DFT results

Task: estimate the r²SCAN result for Os$_{2}$B$_{3}$ (space group P6$_{3}$/mmc).
Answer: V/N 9.6 Å³/atom

Task: estimate the HSE result for a slab cut parallel to the (11$\bar{2}$0) plane of PtNiO$_{2}$ (around 7 Å in thickness, indices relative to the ordered structure's axes, outermost Ni exchanged for Hg).
Answer: computed band gap 0.00 eV

Task: estimate the AM05 result for Ca at the Sr position in Sr$_{2}$Al$_{3}$Sn (space group R$\bar{3}$m) (substituted fraction x = 1/8).
Answer: density of electronic states g(E) within roughly 0.4 eV on either side of the Fermi level 0.428 states/eV per atom

Task: estimate the HSE result for a neutral Ta vacancy in Sr$_{2}$TaNbO$_{6}$ (space group P4/mmm) (40-atom supercell, elemental reference states) (remark: doubtful: it includes the strain energy of another functional's geometry).
Answer: energy of formation 0.56 eV

Q: What does DFT-LDA give for Mg$_{3}$LuSc$_{2}$N$_{3}$O$_{3}$ (space group C2/m)?
A: The hole conductivity effective mass (directional harmonic mean) is 0.222 m_0.

Q: What does PET-OMat-S (machine-learned potential) give for a neutral Y antisite on the Sc site in YSc$_{4}$ (space group C2/m) (yttrium-rich, 30 atoms/cell)?
A: The energy of formation is 0.14 eV.

Q: What does r²SCAN give for Hf$_{3}$VCo$_{4}$Si$_{4}$ (space group Pm)?
A: The V/N is 13.6 Å³/atom.

Task: estimate the HSE result for Mg at the vanadium position (site 1 of 2) in MnV$_{2}$ZrO$_{6}$ (space group R3) (substituted fraction x = 1/8).
Answer: computed occupied-unoccupied gap 0.000 eV, M$_{tot}$ per cell 7 μ_B and maximum local spin moment 4.546 μ_B

Q: What does r²SCAN give for a (10$\bar{1}$0)-oriented YHfCoAs$_{2}$ surface (space group P6$_{3}$mc) (10.4 Å thick)?
A: The mean NN distance is 2.531 Å, the height difference between the highest and lowest nuclei in the film is 9.031 Å and the minimum interatomic distance is 2.312 Å.

Q: What does r²SCAN give for Co$_{4}$Rh$_{2}$Ni$_{5}$ (space group P1)?
A: The computed band gap is 0.00 eV.

Task: estimate the HISS result for a slab cut parallel to the (001) plane of Ni$_{3}$Bi$_{2}$Te$_{2}$ (around 12 Å in thickness, indices relative to the ordered structure's axes, outermost Bi exchanged for Sb).
Answer: computed band gap 0.00 eV

Q: What does GGA-PBEsol give for a neutral Al vacancy (site 2 of 3) in Sr2MgAu3Al4 (space group P-4m2) (30-atom cell)?
A: The density of electronic states g(E) within roughly 0.4 eV on either side of the Fermi level is 0.519 states/eV per atom.

Q: What does MS-B86bl give for Fe at the vanadium position in TiV$_{2}$Si$_{6}$ (space group C222) (substituted fraction x = 1/8) (remark: doubtful: it includes the strain energy of another functional's geometry)?
A: The substitutional energy is 1.22 eV.

Q: What does r²SCAN give for a slab cut parallel to the (101) plane of Sc$_{2}$O (t ≈ 12 Å, outermost Sc atoms replaced with Ga)?
A: The density of electronic states g(E) within roughly 0.2 eV on either side of the Fermi level is 0.585 states/eV per atom.

Task: estimate the HSE result for Ca$_{2}$NiAgC (space group P4/mmm).
Answer: density of electronic states g(E) within roughly 0.4 eV on either side of the Fermi level 0.320 states/eV per atom, Voigt–Reuss–Hill shear modulus 38.49 GPa, VRH Young's modulus 97.23 GPa, elastic constant C$_{11}$ 126.8 GPa, elastic constant C$_{12}$ 20.94 GPa and elastic constant C$_{13}$ 21.13 GPa

Q: What does MACE-MPA-0 (machine-learned potential) give for Ca at the Cr position in Cu3Au-type CrPt$_{3}$ (substituted fraction x = 1/8)?
A: The substitutional energy is -0.62 eV.